| crystal | space group | system | method | remark | result |
|---|---|---|---|---|---|
| LaTi₃Si₄ | Pm, monoclinic | (010) plane strained biaxially by -3.6%, remaining dimensions unchanged | MACE-MPA-0 (machine-learned potential) | - | ΔE vs. the undeformed cell 39.34 meV per atom; half-trace of the in-plane stress tensor (compression negative) -11.00 GPa |
| InGa₅N₆ | R3, rhombohedral | biaxial ε∥ = +1.6%, (112̄0) plane | PET-OMat-S (machine-learned potential) | - | ΔE vs. the undeformed cell 6.478 meV per atom; half-trace of the in-plane stress tensor (compression negative) 5.080 GPa |
| TiGeSiO₆ | P2, monoclinic | -3.6% axial strain along [001] at fixed cross-section | rigid-ion Morse (force field) | - | ΔE vs. the undeformed cell 10.32 meV per atom; uniaxial tensile stress (negative in compression) -5.536 GPa |
| GeSiO₄ | C2, monoclinic | biaxial ε∥ = -0.8%, (001) plane | SevenNet-l3i5 (machine-learned potential) | - | ΔE vs. the undeformed cell 0.440 meV per atom; half-trace of the in-plane stress tensor (compression negative) -0.546 GPa |
| Ba₂TiSnO₆ | P4/mmm, tetragonal | uniaxial [100] strain of -0.75% | rigid-ion Morse (force field) | - | ΔE vs. the undeformed cell 0.432 meV per atom; uniaxial tensile stress (negative in compression) -1.381 GPa |
| TaMo5 | P2/m | +1.5% uniaxial strain along [010] | EAM (force field) | - | ΔE vs. the undeformed cell 3.260 meV per atom; uniaxial tensile stress (negative in compression) 4.386 GPa |
| Si₂GeSn | R3m, rhombohedral | +1% axial strain along [0001] at fixed cross-section | GFN1-xTB (tight binding) | - | ΔE vs. the undeformed cell 1.014 meV per atom; uniaxial tensile stress (negative in compression) 1.319 GPa |
| Na₂SrV₄O₁₂ | P4/nbm, tetragonal | uniaxial [110] strain of -1.5% | DFT-PBEsol | - | ΔE vs. the undeformed cell 0.646 meV per atom; uniaxial tensile stress (negative in compression) -0.886 GPa |
| TiSn₃S₈ | R3̄m, rhombohedral | biaxial ε∥ = +0.75%, (0001) plane | SevenNet-l3i5 (machine-learned potential) | - | ΔE vs. the undeformed cell 0.647 meV per atom; half-trace of the in-plane stress tensor (compression negative) 0.576 GPa |
| In₇P₅As₂ | R3m, rhombohedral | +2.4% axial strain along [0001] at fixed cross-section | GFN1-xTB (tight binding) | - | ΔE vs. the undeformed cell 4.881 meV per atom; uniaxial tensile stress (negative in compression) 2.394 GPa |
| Al₃P₂As | P3̄m1, trigonal | (0001) plane strained biaxially by +3%, remaining dimensions unchanged | MACE-MPA-0 (machine-learned potential) | - | ΔE vs. the undeformed cell 19.55 meV per atom; half-trace of the in-plane stress tensor (compression negative) 5.770 GPa |
| Cu₂SSe | P3m1, trigonal | biaxial ε∥ = -0.75%, (0001) plane | PET-OMat-S (machine-learned potential) | - | ΔE vs. the undeformed cell 1.199 meV per atom; half-trace of the in-plane stress tensor (compression negative) -1.399 GPa |
| CdZnO₂ | P3m1, trigonal | biaxial ε∥ = +2.25%, (0001) plane | DFT (LDA) | - | ΔE vs. the undeformed cell 5.812 meV per atom; half-trace of the in-plane stress tensor (compression negative) 3.182 GPa |
| Mo₂SeTe₃ | P3m1, trigonal | uniaxial [112̄0] strain of -1% | PET-MAD-S 1.6+D3(BJ) (machine-learned potential) | - | ΔE vs. the undeformed cell 0.962 meV per atom; uniaxial tensile stress (negative in compression) -1.296 GPa |
| cadmium sulphide | P6₃/mmc, hexagonal | (112̄0) plane strained biaxially by +3%, remaining dimensions unchanged | DFT-PBE | - | ΔE vs. the undeformed cell 17.30 meV per atom; half-trace of the in-plane stress tensor (compression negative) 4.027 GPa |
| ScInAlN₃ | P3m1, trigonal | biaxial ε∥ = -1.5%, (101̄0) plane | DFT (LDA) | doubtful | ΔE vs. the undeformed cell 7.294 meV per atom |